First-principles data

compound  symmetry  case  method  remark  result
4H-SiC  P63mc  P on C's site next to interstitial N, in its lowest form at each charge  HSE  the pair may not be bound; its two charges lie on unlike sites or axes; not checked against measurements  (2+/0) CTL above the VBM 0.91 eV; pressure dependence of the (+2/0) level above E_V, d(E_T − E_V)/dP 10 meV/GPa; pressure derivative of the (+2/0) level depth below the conduction-band minimum -8 meV/GPa
a free-standing (100) film of 6 cation layers cut from anatase (I41/amd) TiO2  -  bare  r²SCAN+rVV10  not checked against measurements; these methods wrongly put other TiO2 phases below rutile  energy difference ΔE relative to the bulk tetragonal rutile (P42/mnm) phase 349.7 meV per cation; excess energy of the underlying bulk polymorph over bulk rutile (P42/mnm) -4.3 meV per cation
H-terminated Si(111) (one H per top-layer Si atom)  -  Si atom (in C3H9Si; bonded to 3 C, and to Si of the surface) of the adsorbed product of the step Si-H* + SiMe3(NMe2) → Si-SiMe3* + HNMe2, adsorbed at an areal density of 0.87/nm²  HSE06 ΔSCF on r²SCAN+rVV10 geometries  its lab check passed, but had no case like this; the product may have lower forms  Si 2p3/2 core ionization energy (relative to the vacuum level of the surface with no adsorbate, calibrated using one experimental peak) 104.58 eV; XPS chemical shift of Si 2p3/2 from the substrate component 0.51 eV
monoclinic hafnium dioxide  P2₁/c  Hg on the Hf site (Hg_Hf), total magnetization (μB): 1 for q = -3, 0 for q = -4, metastable minimum for q = -3  DD-r²SCAN  one charge is never the lowest (negative U); it has rearranged away from the named sites; the host also self-traps holes; such values missed their lab check  vertical emission energy for radiative hole capture at charge state -4 2.98 eV; optical ionization energy (vertical) for hole detrapping from charge -3 6.00 eV
Al(CH₃)₂Cl_ads on molybdenum (111)  -  -  optB88-vdW//rev-vdW-DF2  the same calculation in rev-vdW-DF2 missed its lab check on binding energies  harmonic ΔG_ads at 200 °C, 10 Pa -1.72 eV; harmonic ΔG_ads at 300 °C, 10 Pa -1.42 eV; harmonic ΔG_ads at 400 °C, 10 Pa -1.14 eV
gas-phase reaction TiCpH(NMe2)2 → TiCp(NMe2) + HNMe2  -  -  transition-state theory on ωB97M(2)//PBE0-D3(BJ)  not checked against measurements; the saddle lies below the separated products; the program warned about an electronic state; the products need a change of spin  base-10 logarithm of the high-pressure limiting rate constant (in s⁻¹) at 200 °C -5.5; base-10 logarithm of the high-pressure limiting rate constant (in s⁻¹) at 300 °C -2.2; base-10 logarithm of the high-pressure limiting rate constant (in s⁻¹) at 400 °C 0.1
post-perovskite NaIrO₃  -  r2SCAN-optimized geometry with lattice parameters a < c < b  PBEsol + Boltzmann transport with a constant relaxation time  the same calculation in r2SCAN missed its lab check on Hall coefficients for a constant mean free path; so anisotropic that a polycrystal's value can lie far from the mean; numerically unsure, as it hardly conducts in one direction  ordinary R_H (B ∥ a, B → 0, 295 K) -4.11 ×10⁻¹⁰ m³/C; ordinary Hall coefficient R_0 at 295 K in a weak field parallel to b (negative for electron-like carriers) -1.24 ×10⁻¹⁰ m³/C; weak-field ordinary Hall constant at 295 K for a c-axis field (positive if hole-like) -0.106 ×10⁻¹⁰ m³/C; ordinary Hall effect (OHE) coefficient averaged over orientations at 295 K (weak field, negative for electrons) -1.82 ×10⁻¹⁰ m³/C
palladium adatom on a free-standing trigonal-prismatic (2H) MoS₂ monolayer  -  -  r²SCAN+rVV10  not checked against measurements  formation enthalpy of the neutral defect with respect to fcc Pd 1.77 eV